Compound  Space group  Case  Functional  Result
Cu2Se2SnTe2Zn  C2, #5  ε_[001] = +0.75%, uniaxial  HSE06  calculated minimum direct energy gap 0.573 eV
AgSe2Y  R-3m, #166  using the ScAgSe2 cell parameters  r²SCAN  me* 0.70 m_0
AlAsIn2P2  P3m1, #156  biaxially strained by -0.8% in the (0001) plane  HSE06  volume 24.4 Å³/atom
Ir5MnNb2  Amm2, #38  -  PET-OMat-S (machine-learned potential)  formation energy -0.52 eV atom⁻¹